Crystal; System; Theory; Remark; Base-10 logarithm of the forward reaction rate constant (s⁻¹) from the adsorbed complex at 100 °C; Base-10 logarithm of the forward reaction rate constant (s⁻¹) from the adsorbed complex at 200 °C; Base-10 logarithm of the forward reaction rate constant (s⁻¹) from the adsorbed complex at 300 °C; Base-10 logarithm of the forward reaction rate constant (s⁻¹) from the adsorbed complex at 400 °C
(101) face of α-cristobalite (SiO₂) bearing 4.9 single silanols (≡Si–OH) per square nanometre; reaction O-H* + B(OiPr)3 → O-B(OiPr)2* + iPrOH (first ligand exchange), computational cell spanning 1.63 nm^2; transition-state theory on HSE06-D3(BJ)//r2SCAN+rVV10 with a ωB97M-V cluster correction; r2SCAN+rVV10 missed its lab check on barriers; -0.5; 2.1; 3.8; 4.9